Simulation summary

At the AM05 level, PtFe$_{2}$Mn$_{3}$ (#156) (remark: not the ground state) shows a net magnetization of 2.65 μB per atom.
According to RPA@r2SCAN, Ruddlesden-Popper MoSr$_{2}$O$_{4}$ has a formation enthalpy of -2.69 eV/atom.
At the mBJ level, ordered ZnS$_{0.6}$Se$_{0.4}$ (#160) (-0.75% uniaxial strain along [0001]) shows an average electron effective mass of 0.24 m0.
At the PET-OMat-S (machine-learned potential) level, MoZr$_{7}$ (#139) shows an elastic stiffness c11 of 107.5 GPa, an elastic stiffness c12 of 74.27 GPa, an elastic stiffness c13 of 80.31 GPa, an elastic stiffness c33 of 93.08 GPa and an elastic stiffness c44 of -6.42 GPa.
At the r²SCAN level, MgAt$_{2}$ (#122) shows a K$_{0}$ of 7 GPa.
According to PET-OMAD-S (machine-learned potential), AlIn$_{2}$PAs$_{2}$ (#6) has a minimum optical phonon frequency ω$_{min}$ at the Γ point (imaginary modes negative) of 39.18 1/cm.
At the LDA level, WYO$_{4}$ (#65) (+1.5% biaxial strain in the (010) plane) shows an electronic DOS in a window of about ±0.2 eV centered on the Fermi energy of 0.416 states/eV per atom, an E$_{strain}$ of 9.487 meV/atom and an average in-plane normal stress (+ tensile, − compressive) of 8.000 GPa.
According to MGGAC, Fe$_{2}$CrCSn (#123) (+2% biaxial strain in the (001) plane, other dimensions held) has an electronic DOS in a window of about ±0.2 eV centered on the Fermi energy of 0.709 states/eV per atom, a spin polarisation of the electronic states near the Fermi level of -44.18 % and a largest on-site spin moment of 2.225 Bohr magnetons.
Experiment gives unstrained Pd0.5Co0.5 (alloy) a band gap of 0 eV (metallic, no gap). At the LDA level, PdCo (#51) (+1.5% biaxial strain in the (001) plane) shows a calculated E$_{g}$ of 0.00 eV.
According to HSEsol, Cd3Hg2ZnSe6 (P3m1) has a calculated lowest direct band-gap energy E$_{dir}$ of 0.636 eV.
Experimentally, SnO2 (cassiterite, P42/mnm) has a density of 6.99 g/cm³ (gem-quality mineral). At the HSE06 level, anatase-type tin(IV) oxide shows a crystallographic density D$_{x}$ of 6.147 g/cc, an avg. NN distance r$_{NN}$ of 2.053 angstrom, an a-axis lattice constant of 3.991 angstrom, a unit-cell parameter c of 10.22 angstrom and a minimum Sn–neighbor distance d$_{min}$ of 2.053 angstrom.
At the SevenNet-0 (machine-learned potential) level, IrAg$_{2}$BaF$_{8}$ (#10) (+4.5% biaxial strain in the (100) plane) shows an E$_{strain}$ of 9.745 meV/atom and an average in-plane normal stress (+ tensile, − compressive) of 2.210 GPa.